DFT results

a-HfO2 (6.7 OH/nm²), reaction C4H7O2* + H* → nPrCOOH at a full inhibitor layer of butanoic acid (bound by nPrCOOH + OH* → C4H7O2* + H2O; 5.0 per nm²), A = 1.19 nm² per cell by transition-state theory on ωB97M-V//r2SCAN+rVV10 (remark: r2SCAN+rVV10 missed its lab check on layers' densities and losses; one patch of a glass that a learned potential made) => activation energy of the forward reaction from the local Arrhenius slope at 250 °C 1.50 eV, lg(k_forward/s⁻¹) at 250 °C -1.0, decadic logarithm of the reverse reaction rate constant, k in s⁻¹, at 250 °C 12.7, E_a for desorption of the gaseous product (Arrhenius, 250 °C) 1.21 eV, log10 k in s⁻¹ for the product desorption step at 250 °C 6.8
bare Mo(110), reaction C4H10N* → C4H9N + H* at a full inhibitor layer of butylamine (bound by BuNH2 → C4H10N* + ½ H2; 5.9 per nm²), 1.54 nm² cell by transition-state theory on r2SCAN+rVV10 (remark: this method missed its lab check on layers' densities and losses; a lower path may exist) => activation energy of the forward reaction from the local Arrhenius slope at 250 °C 0.80 eV, log10 of the forward pre-exponential factor (in s⁻¹) at 250 °C 13.3, lg(k_forward/s⁻¹) at 250 °C 5.6, decadic logarithm of the reverse reaction rate constant, k in s⁻¹, at 250 °C 1.4
Cu2O(100) with a bridging OH density of 5.6 nm⁻², as a model of the native oxide on Cu, reaction C6H6N* + H* → aniline at a full inhibitor layer of aniline (bound by aniline + OH* → C6H6N* + H2O; 4.2 per nm²), A = 1.43 nm² per cell by transition-state theory on r2SCAN+rVV10 (remark: this method missed its lab check on layers' densities and losses; a higher saddle may lie on the way) => activation energy of the forward reaction from the local Arrhenius slope at 250 °C 1.34 eV, log10 of the forward pre-exponential factor (in s⁻¹) at 250 °C 13.0, lg(k_forward/s⁻¹) at 250 °C 0.1
amorphous Si3N4 surface with 4.3 NH2 nm⁻² and 4.3 NH nm⁻², reaction C2F3O2* + H* → CHF3 + CO2* at a full inhibitor layer of CF3COOH (bound by CF3COOH + NH2* → C2O2F3* + NH3; 3.4 per nm²), A = 1.16 nm² per cell by transition-state theory on HSE06-D3(BJ)//r2SCAN+rVV10 (remark: r2SCAN+rVV10 missed its lab check on layers' densities and losses; its edge-sharing tetrahedra may be unusually reactive; one patch of a glass that a learned potential made; the slab has a lower form) => activation energy of the forward reaction from the local Arrhenius slope at 250 °C 3.01 eV, lg(k_forward/s⁻¹) at 250 °C -15.3, decadic logarithm of the reverse reaction rate constant, k in s⁻¹, at 250 °C -19.6, E_a for desorption of the gaseous product (Arrhenius, 250 °C) 0.26 eV, log10 k in s⁻¹ for the product desorption step at 250 °C 12.9
a-Al2O3 (7.2 OH/nm²), reaction C4H11O3Si* + H* → Si(nBu)(OH)3 at a full inhibitor layer of butyltrihydroxysilane (bound by Si(nBu)(OH)3 + OH* → SiC4H11O3* + H2O; 3.6 per nm²), A = 1.11 nm² per cell by transition-state theory on ωB97M-V//r2SCAN+rVV10 (remark: r2SCAN+rVV10 missed its lab check on layers' densities and losses; one patch of a glass that a learned potential made; the slab has a lower form; with estimated vibrations) => activation energy of the forward reaction from the local Arrhenius slope at 250 °C 0.89 eV, lg(k_forward/s⁻¹) at 250 °C 4.4, decadic logarithm of the reverse reaction rate constant, k in s⁻¹, at 250 °C 11.4, E_a for desorption of the gaseous product (Arrhenius, 250 °C) 1.92 eV, log10 k in s⁻¹ for the product desorption step at 250 °C 1.2
a-SiO2 (4.1 OH/nm²), reaction C2F3O2* + H* → CF3COOH at a full inhibitor layer of CF3COOH (bound by CF3COOH + OH* → C2O2F3* + H2O; 3.4 per nm²), A = 1.45 nm² per cell by transition-state theory on ωB97M-V//r2SCAN+rVV10 (remark: r2SCAN+rVV10 missed its lab check on layers' densities and losses; a lower path may exist; one patch of a glass that a learned potential made; the products lie above the transition state; the slab has a lower form) => activation energy of the forward reaction from the local Arrhenius slope at 250 °C 0.67 eV, lg(k_forward/s⁻¹) at 250 °C 5.8
amorphous MoO3, OH coverage 4.1 nm⁻² (native MoOx model), reaction C2H5O* → C2H4O + H* at a full inhibitor layer of ethanol (bound by EtOH + OH* → C2H5O* + H2O; 3.4 per nm²), A = 1.46 nm² per cell by transition-state theory on rev-vdW-DF2//r2SCAN+rVV10 (remark: r2SCAN+rVV10 missed its lab check on layers' densities and losses; an upper limit; from a constrained structure, not a true saddle; one patch of a glass that a learned potential made; with estimated vibrations) => activation energy of the forward reaction from the local Arrhenius slope at 250 °C 1.06 eV, lg(k_forward/s⁻¹) at 250 °C 3.2
hydroxylated monoclinic ZrO2(-111) with 4.5 bridging OH nm⁻², reaction C4H9O2* + H* → C4H10O2 at a full inhibitor layer of butanal (bound by butanal + H* → C4H9O*; 3.0 per nm²), A = 1.33 nm² per cell by transition-state theory on HSE06-D3(BJ)//r2SCAN+rVV10 (remark: r2SCAN+rVV10 missed its lab check on layers' densities and losses; the reference surface relaxed to a lower form) => activation energy of the forward reaction from the local Arrhenius slope at 250 °C 0.96 eV, lg(k_forward/s⁻¹) at 250 °C 3.1, decadic logarithm of the reverse reaction rate constant, k in s⁻¹, at 250 °C 10.5, E_a for desorption of the gaseous product (Arrhenius, 250 °C) 1.69 eV, log10 k in s⁻¹ for the product desorption step at 250 °C 2.4
clean copper (111) surface, reaction CH3O3S* → CH3O2S* + O* at a full inhibitor layer of methanesulfonic acid (bound by MeSO3H → CH3SO3* + ½ H2; 5.4 per nm²), A = 1.48 nm² per cell by transition-state theory on rev-vdW-DF2//r2SCAN+rVV10 (remark: r2SCAN+rVV10 missed its lab check on layers' densities and losses; other bonds change too; the initial surface has a lower form) => activation energy of the forward reaction from the local Arrhenius slope at 250 °C 1.43 eV, lg(k_forward/s⁻¹) at 250 °C -0.4, log10 of the forward rate per site in s⁻¹ at 250 °C, ignoring the reverse reaction -0.4
a-Ta2O5 (4.7 OH/nm²), reaction C3H9OSi* + H* → C3H10OSi at a full inhibitor layer of (dimethylamino)trimethylsilane (bound by SiMe3(NMe2) + H* → SiC3H9* + C2H7N; 3.9 per nm²), A = 1.27 nm² per cell by transition-state theory on ωB97M-V//r2SCAN+rVV10 (remark: r2SCAN+rVV10 missed its lab check on layers' densities and losses; one patch of a glass that a learned potential made; the slab has a lower form) => activation energy of the forward reaction from the local Arrhenius slope at 250 °C 1.24 eV, lg(k_forward/s⁻¹) at 250 °C 0.8, decadic logarithm of the reverse reaction rate constant, k in s⁻¹, at 250 °C 6.9, E_a for desorption of the gaseous product (Arrhenius, 250 °C) 1.04 eV, log10 k in s⁻¹ for the product desorption step at 250 °C 9.4